Calculated properties

With rev-vdW-DF2, we obtain for a ZrSe2 monolayer on a polar CuBiP2Se6 monolayer ((√3×√3)R30° on (1×1), polar layer strained to fit, with ZrSe2 on its Cu-bearing face and its dipole pointing toward that face) (remark: not checked against measurements) a change in electrostatic potential from the vacuum below to the vacuum above of 0.156 V.